According to r²SCAN+rVV10, a (11-22)-oriented surface of Bi2InAu2 (space group P6_3/mmc) has a vacuum work function of 4.16 eV.

According to r²SCAN+rVV10, the (110) surface of NiAsSe (space group Pmn21) (no spin) has a vacuum work function of 5.02 eV.

At the DFT (r2SCAN) level, the (001) surface of NiPd2Pt2 (space group I4/mmm) shows a vacuum work function of 5.04 eV.

At the DFT (r2SCAN) level, a (100)-oriented surface of Mo3Ge2Si4 (space group Fmmm) shows a vacuum work function of 4.15 eV.

According to DFT (r2SCAN), a (10-10)-oriented surface of Ir3Re (space group P6_3/mmc) has a vacuum work function of 5.39 eV.

According to DFT (r2SCAN), a (10-14)-oriented surface of Gd2KH2S2 (space group R-3m) has a vacuum work function of 2.78 eV.

At the DFT (r2SCAN) level, a (0001)-oriented surface of Ru3Mg (space group P-3m1) shows a vacuum work function of 4.27 eV.

According to DFT (r2SCAN), the (312) surface of TiSb2 (space group I4/mcm) has a vacuum work function of 4.54 eV.